r2SCAN gives Mo3Si4Ge2 (C2, #5) a mean distance from Si to its 10 nearest neighbours of 2.647 Å and a mean distance from Ge to its 10 nearest neighbours of 2.657 Å.